Calculated properties

amorphous InGaZnO4, Zn atom (bonded to 4 O at 1.95 to 2.10 Å), defect-free, quenched sample 2
functional: r2SCAN with semicore states
remark: such values missed their lab check; a learned potential made the glass
⁶⁷Zn NQCC (C_Q): 21.0 MHz